{"compound": "F on O's site in amorphous In-Ga-Zn oxide (In:Ga:Zn = 4:1:1)", "system": "Fermi level at the conduction band minimum, against ½F2 and ½O2", "method": "HSE06 (relaxed in HSE06)", "remark": "a learned potential made the glass; not checked against measurements; the sites that gave a value needn't be typical; some sites trap no further electrons; some of its traps are shallow in r2SCAN, and may ionise in a larger cell", "σ of the defect formation energy E^f over all sampled sites for q = -1 [eV]": 0.74}
{"compound": "substitutional chlorine impurity (Cl_O) in amorphous InGaZnO4", "system": "E_F at the CBM, chemical potentials referenced to ½Cl2 and ½O2", "method": "HISS", "remark": "a learned potential made the glass; not checked against measurements", "σ of the defect formation energy E^f over all sampled sites for q = +1 [eV]": 0.65}
{"compound": "N on O's site in amorphous In-Ga-Zn oxide (In:Ga:Zn = 2:3:1)", "system": "Fermi level at the conduction band minimum, against ½N2 and ½O2", "method": "r²SCAN", "remark": "a learned potential made the glass; not checked against measurements, and a related check on crystals missed; a single hole may be bound too weakly", "σ of the defect formation energy E^f over all sampled sites for q = 0 [eV]": 0.15}
{"compound": "F_O defect in a-In-Ga-Zn-O with a cation ratio of In:Ga:Zn = 1:1:2", "system": "E_F at the CBM, chemical potentials referenced to ½F2 and ½O2", "method": "HSE", "remark": "a learned potential made the glass; not checked against measurements; some of its traps are shallow in r2SCAN, and may ionise in a larger cell", "σ of the defect formation energy E^f over all sampled sites for q = -1 [eV]": 0.69}
{"compound": "substitutional nitrogen impurity (N_O) in amorphous In2O3", "system": "E_F at the CBM, chemical potentials referenced to ½N2 and ½O2", "method": "HSE", "remark": "a learned potential made the glass; not checked against measurements, and a related check on crystals missed", "σ of the defect formation energy E^f over all sampled sites for q = +1 [eV]": 0.46, "σ of the defect formation energy E^f over all sampled sites for q = -1 [eV]": 0.26}